Computed values

With r2SCAN+rVV10, we obtain for the reaction Si-C + H2S → Si-SH + H-C of one molecule with one Si-C bond in a-SiOCN (11 at.% H, Si40O40N18C10H14 supercell) (reacting bond 1.98 Å, picked for a low TS and a low product, attacked Si CN = 2 O + 1 N + 1 C, leaving C CN = 2 H + 2 Si, angles to the bond 97°/109°/140°) (remark: this method missed its lab check on reaction energies; the glass is a bond-switching model; includes a lasting rearrangement of the glass) a ΔrG at 25 °C and gas partial pressures of 1 bar each of -1.86 eV, a ΔrG at 400 °C and gas partial pressures of 1 bar each of -1.28 eV and a ΔrG at 900 °C and gas partial pressures of 1 bar each of -0.54 eV.